Simulation summary

With r²SCAN+SOC, we obtain for Ta₂V₄C₃N₃ (space group P3m1) an average volume per atom of 9.5 A^3/atom.